Computed values

Q: What does LDA give for Au_Ni (site 2 of 3) in Fe3Mn2Ni3Pt2 [P4mm] (16.7% Au-doped) (remark: not the ground state)?
A: The mean density of states in a window of roughly ±0.4 eV centred on EF is 1.177 states/eV per atom, the degree of spin polarisation around EF is -31.14 %, the net magnetic moment of the simulation cell (spin only) is 34.78 Bohr magnetons and the highest spin moment of any atom is 3.347 Bohr magnetons.